Computed values

tetragonal Cr5Ir in P4/mmm
functional: PBEsol
density of states within about 0.2 eV of the Fermi level: 1.022 states/eV per atom
spin polarisation near the Fermi level: 3.95 %
shear modulus (Hill average): 130.5 GPa
Young's modulus (Hill average): 338.4 GPa
elastic constant C11: 488.2 GPa
elastic constant C12: 135.3 GPa

Rb2RhF6 in P-3m1, (11-20) surface, 8.8 Å film
functional: HSE06
electron affinity: 6.6 eV

triclinic Zn12Sb5As3O24 in P1
functional: optB86b-vdW
remark: doubtful: it includes the strain energy of another functional's geometry
energy of mixing from Zn3As2O6 and Zn3Sb2O6 in the P21/c structure: 2.827 meV/atom

Pt6Zn8Al in R-3, (10-11) surface, 11.7 Å film
functional: optPBE-vdW
density of states within about 0.2 eV of the Fermi level: 0.363 states/eV per atom

hexagonal Y3NiZn2Al3 in P-62m, neutral vacant Y site, 27-atom cell
functional: HISS
density of states within about 0.4 eV of the Fermi level: 0.466 states/eV per atom

monoclinic Ba2OsHO6 in Cm, neutral vacant O site (site 4 of 5), 30-atom cell
functional: r2SCAN
remark: not the ground state
mean outward shift of the defect site's first shell of neighbours: 0.068 Å
largest shift of a host atom: 0.327 Å

rhombohedral Mg4PtSn in R-3m, In incorporated on the Mg sublattice (10-fold site), 6.25% In
functional: PBEsol
remark: doubtful: the k-mesh, or the interpolation on it, may be too coarse
density of states within about 0.4 eV of the Fermi level: 0.370 states/eV per atom

orthorhombic Mg3CuZn2CdSi2 in Amm2
functional: SG4
density of states within about 0.4 eV of the Fermi level: 0.317 states/eV per atom

ordered W0.5Mo0.5Ge2, (110) film, about 9 Å thick, with Ti for the outermost Mo
functional: HSE06
work function: 4.0 eV

orthorhombic ordered GaSb0.5As0.5 in Cmmm
functional: r2SCAN
energy of mixing from GaAs and GaSb in the P42/mnm structure: 19.45 meV/atom

GaAl2N3 in C2/m, (100) surface, 6.2 Å film
functional: HSE06
ionization energy: 5.2 eV

In3P2O8 in I-43d, Si substituting for P, 1 in 8
functional: r2SCAN
lattice constant a: 11.16 Å
mean distance from the doped site to its 4 nearest neighbours: 1.644 Å
change in volume per atom: -0.105 %

hexagonal SrAuAs(11-20) in P6_3/mmc, 8.9 Å film
functional: PBEsol
calculated smallest direct gap: 0.324 eV

NaCl-type magnesium selenide, Cr incorporated on the Mg sublattice, 1 in 16
functional: PBEsol+SOC
net spin moment of the cell: 4 μB
largest spin moment on one atom: 3.597 μB
largest orbital moment on one atom, in size: 0.006 μB

tetragonal TaP (tantalum monophosphide) in I4_1md, S incorporated on the P sublattice, 1 in 18
functional: r2SCAN
substitution energy: -0.1 eV

orthorhombic ZrVNi in Amm2, neutral vanadium-on-Ni antisite (next to 2 Ni, 4 V and 6 Zr), 36-atom cell, from the pure elements
functional: HSE06
remark: doubtful: it includes the strain energy of another functional's geometry
formation energy: 0.5 eV